When a C atom (in C9H17HfN2O3; bonded to 3 H and N; one of 3 alike) of the adsorbed product of the step O-Hf(C5H5)(NMe2)2* + O3 → O-Hf(C5H5)(NMe2)(NMeCH2-OOOH)* (earlier: HfCp(NMe2)3 binds at O-H and loses NMe2 as HNMe2) on (101)-oriented α-cristobalite SiO2 with a single-silanol surface concentration of 4.9 × 10¹⁴ cm⁻² (adsorbate coverage of 0.61 per nm²) is calculated with PBEsol ΔSCF on r2SCAN+rVV10 geometries (remark: its lab check passed, but had no case like this; the product may have lower forms), the core-level C 1s binding energy (from the vacuum level of the adsorbate-free surface, calibrated to one measured line) is 291.21 eV.